Computed values

CHCNCH(ads) on IrAl(110) with Al/Ir termination by optB88-vdW//rev-vdW-DF2 (remark: the same calculation in rev-vdW-DF2 missed its lab check) => formation energy referenced to gas-phase CH4, NH3 and H2 4.72 eV